Crystal, Case, Method, Remark, q for E_VBM ≤ E_F ≤ E_CBM in a-InGaZn4O7 [e]
missing O atom near the interface of amorphous HfO2 with amorphous InGaZn4O7, "6.7 Å into the amorphous InGaZn4O7 from interface 1, at a site bonded to 2 Ga + 1 Zn", HISS, one site in one model; shallow levels aren't counted; a lower structure may be missing, 2
an O vacancy near the interface of amorphous Al2O3 on amorphous InGaZn4O7, 0.7 Å into the amorphous Al2O3 from interface 1, HISS, one site in one model; shallow levels aren't counted; includes a wider rearrangement of the stack; a lower structure may be missing, 2